Simulation summary

Task: estimate the LDA result for Cs3RbSb2F10 in Amm2, orthorhombic.
Answer: energy of mixing from Rb2SbF5 and Cs2SbF5 in the Cmcm structure -0.532 meV/atom